Computed values

ordered Hf0.5Ti0.5Fe5 (space group C2/m) was studied in PET-OMat-S (machine-learned potential), where its volume equals 12.4 A^3/atom. Within DFT (PBEsol), InGa4As2Sb3 (space group R3m) is found to have a lowest optical phonon frequency at Γ (imaginary shown as negative) of 31.87 cm⁻¹.